Simulation summary

According to MACE-MPA-0 (machine-learned potential), ordered Mg<sub>0.2</sub>Zn<sub>0.8</sub>O (I-4, no. 82) has a lowest optical phonon at the zone centre (negative if imaginary) of 126.8 cm⁻¹.

According to LDA, a nanosheet of rhombohedral SSb2SeTe (R3m) (3L) (remark: doubtful) has an ionization energy of 4.89 eV.

At the PET-OMAD-S (machine-learned potential) level, WVO<sub>4</sub> (Cmmm, no. 65) (remark: without LO-TO splitting) shows a highest zone-center phonon of 704 cm⁻¹.

According to revPBE, CoNiAlIn (I4/mmm, no. 139) has a magnetic moment of 0.17 μB per atom.

According to rSCAN, a W-for-Nb substitution in Ta<sub>2</sub>NbC<sub>3</sub> (C2/m, no. 12) (1 out of 5) has a density of states within about 0.4 eV of the Fermi level of 0.330 states/eV per atom.

At the PBEsol level, Al<sub>2</sub>InGa<sub>3</sub>N<sub>6</sub> (P31m, no. 157) shows a bulk modulus of 183 GPa.

At the LAK level, a neutral Si-on-Co antisite in CoNiSi4 (R-3m) (24-atom cell, from the pure elements) (remark: doubtful: it includes the strain energy of another functional's geometry) shows a formation energy of 3.64 eV.

At the WC level, 2H-tantalum disulfide (P6<sub>3</sub>/mmc, no. 194) shows a density of states within about 0.2 eV of the Fermi level of 0.748 states/eV per atom.